Simulation summary

| compound | symmetry | system | theory | remark | result |
|---|---|---|---|---|---|
| Sr5S4Se | C2/m | As substituting for S (site 2 of 2), 1 in 12 | r²SCAN | - | total magnetic moment per cell 1 Bohr magnetons |
| Mg$_2$ScTaO$_6$ | R3, rhombohedral | titanium-on-scandium substitution (Ti$_{Sc}$), sublattice concentration 1/4 | mBEEF | - | total magnetic moment per cell 1 Bohr magnetons; maximum spin magnetic moment on a single atom 0.855 Bohr magnetons |
| rhombohedral graphite (C) | R$\bar{3}$m, rhombohedral | substitutional lithium (Li$_{C}$), sublattice concentration 1/50 | LDA | doubtful: the moment doesn't fit the electron count, so bands are partly filled on this k-mesh | total magnetic moment per cell 1.474 Bohr magnetons; maximum spin magnetic moment on a single atom 0.244 Bohr magnetons |
| AcCd$_2$BiO$_6$ | R3, rhombohedral | chlorine-on-oxygen substitution (Cl$_{O}$) (site 1 of 2), sublattice concentration 1/18 | r²SCAN+D3(BJ) | doubtful: the moment doesn't fit the electron count, so bands are partly filled on this k-mesh | total magnetic moment per cell 0.875 Bohr magnetons; maximum spin magnetic moment on a single atom 0.192 Bohr magnetons |
| CaTlSbCl$_6$ | P312, trigonal | neutral antimony interstitial (Sb$_{i}$), simulation box of 27 atoms | r²SCAN | - | total magnetic moment per cell 1 Bohr magnetons; maximum spin magnetic moment on a single atom 0.348 Bohr magnetons |
| Al$_3$B$_5$N$_5$P$_3$ | P1, triclinic | neutral phosphorus vacancy (V$_{P}$) (next to 4 B), simulation box of 32 atoms | LDA | - | total magnetic moment per cell 1 Bohr magnetons; maximum spin magnetic moment on a single atom 0.528 Bohr magnetons |
| Cr$_2$PdTe$_6$ | - | neutral tellurium vacancy (V$_{Te}$) in a sheet, simulation box of 36 atoms | r²SCAN+rVV10 | doubtful: the moment doesn't fit the electron count, so bands are partly filled on this k-mesh | total magnetic moment per cell 21.33 Bohr magnetons; maximum spin magnetic moment on a single atom 3.217 Bohr magnetons |
| 3C-SiC | F$\bar{4}$3m, cubic | copper-on-silicon substitution (Cu$_{Si}$), sublattice concentration 1/27 | r²SCAN | doubtful | total magnetic moment per cell 0.185 Bohr magnetons; maximum spin magnetic moment on a single atom 0.038 Bohr magnetons |
| two-layer pseudowollastonite (CaSiO3) | C2/c | Na substituting for Ca (site 1 of 2), 1 in 6 | DD-r²SCANH | - | total magnetic moment per cell 1 Bohr magnetons; maximum spin magnetic moment on a single atom 0.193 Bohr magnetons |
| K7TaAs4 | Pmn21 | neutral As vacancy (6-fold site), 24-atom cell | revTPSS | - | total magnetic moment per cell 1 Bohr magnetons; maximum spin magnetic moment on a single atom 0.187 Bohr magnetons |
| CuTiO3 | P-1 | neutral Ti-on-Cu antisite, 30-atom cell | PBEsol+U | - | total magnetic moment per cell 1 Bohr magnetons; maximum spin magnetic moment on a single atom 0.730 Bohr magnetons |
| Cu$_2$B$_2$SSe$_3$ | C2, monoclinic | phosphorus-on-sulfur substitution (P$_{S}$), sublattice concentration 1/4 | r²SCAN+D4 | doubtful: the moment doesn't fit the electron count, so bands are partly filled on this k-mesh | total magnetic moment per cell 0.887 Bohr magnetons; maximum spin magnetic moment on a single atom 0.139 Bohr magnetons |